DFT results

Zr4FeCoP2 in Pm; r2SCAN meta-GGA; electron occupation of the 4d subshell per zirconium atom 3.1; Zr 4d-band center vs. EF (occupied states) -2.08 eV; electron occupation of the 3d subshell per iron atom 6.8; Fe 3d-band center vs. EF (occupied states) -2.31 eV; electron occupation of the 3d subshell per cobalt atom 7.9; Co 3d-band center vs. EF (occupied states) -1.77 eV
K2ZnTe2 in Ibam, #72; r²SCAN+rVV10; electron occupation of the 5p subshell per tellurium atom 5.2; VBM-referenced center of mass of the occupied Te 5p partial DOS -1.23 eV
LaGaO2S in P4mm, #99; r2SCAN meta-GGA; electron occupation of the 5d subshell per lanthanum atom 1.3; VBM-referenced center of mass of the occupied La 5d partial DOS -2.46 eV; electron occupation of the 4f subshell per lanthanum atom 0.2; VBM-referenced center of mass of the occupied La 4f partial DOS -1.57 eV; electron occupation of the 4s subshell per gallium atom 0.6; VBM-referenced center of mass of the occupied Ga 4s partial DOS -6.03 eV
CaFeIn4 in Pmma; r2SCAN meta-GGA; electron occupation of the 3d subshell per iron atom 6.8; Fe 3d-band center vs. EF (occupied states) -2.61 eV; electron occupation of the 5s subshell per indium atom 1.2; In 5s-band center vs. EF (occupied states) -5.62 eV; electron occupation of the 5p subshell per indium atom 2.3; In 5p-band center vs. EF (occupied states) -3.19 eV
Rh5Zn2SiB2 in P4/mbm; r2SCAN meta-GGA; electron occupation of the 2p subshell per boron atom 2.5; B 2p-band center vs. EF (occupied states) -5.14 eV
Hf3NiPd3As4 in Pm, #6; r2SCAN meta-GGA; electron occupation of the 4s subshell per arsenic atom 1.5; As 4s-band center vs. EF (occupied states) -12.21 eV; electron occupation of the 4p subshell per arsenic atom 3.7; As 4p-band center vs. EF (occupied states) -4.32 eV
Mn7Fe3 in P2_1, #4; r2SCAN meta-GGA; electron occupation of the 3d subshell per manganese atom 5.6; Mn 3d-band center vs. EF (occupied states) -3.11 eV; electron occupation of the 3d subshell per iron atom 6.8; Fe 3d-band center vs. EF (occupied states) -2.43 eV
Ca6AlSi2 in Immm, #71; r2SCAN meta-GGA; electron occupation of the 3p subshell per aluminum atom 3.5; Al 3p-band center vs. EF (occupied states) -0.88 eV; electron occupation of the 3p subshell per silicon atom 4.0; Si 3p-band center vs. EF (occupied states) -1.69 eV
ScNbSi2 in P2/c, #13; r2SCAN meta-GGA; electron occupation of the 3d subshell per scandium atom 2.1; Sc 3d-band center vs. EF (occupied states) -2.25 eV; electron occupation of the 4d subshell per niobium atom 4.5; Nb 4d-band center vs. EF (occupied states) -2.53 eV; electron occupation of the 3p subshell per silicon atom 2.9; Si 3p-band center vs. EF (occupied states) -3.99 eV
TlTiWO5F in Ima2, #46; r2SCAN meta-GGA; electron occupation of the 6s subshell per thallium atom 1.9; VBM-referenced center of mass of the occupied Tl 6s partial DOS -2.32 eV; electron occupation of the 6p subshell per thallium atom 0.4; VBM-referenced center of mass of the occupied Tl 6p partial DOS -2.23 eV; electron occupation of the 3d subshell per titanium atom 1.9; VBM-referenced center of mass of the occupied Ti 3d partial DOS -3.09 eV
RhGaGe in F-43m, #216; r2SCAN meta-GGA; electron occupation of the 4d subshell per rhodium atom 8.4; Rh 4d-band center vs. EF (occupied states) -2.84 eV; electron occupation of the 4s subshell per gallium atom 1.1; Ga 4s-band center vs. EF (occupied states) -6.63 eV; electron occupation of the 4p subshell per gallium atom 1.9; Ga 4p-band center vs. EF (occupied states) -4.07 eV
ZrIr3B2 in P6/mmm, #191; r2SCAN meta-GGA; electron occupation of the 4d subshell per zirconium atom 2.9; Zr 4d-band center vs. EF (occupied states) -2.82 eV; electron occupation of the 5d subshell per iridium atom 7.8; Ir 5d-band center vs. EF (occupied states) -4.17 eV; electron occupation of the 2p subshell per boron atom 2.6; B 2p-band center vs. EF (occupied states) -5.61 eV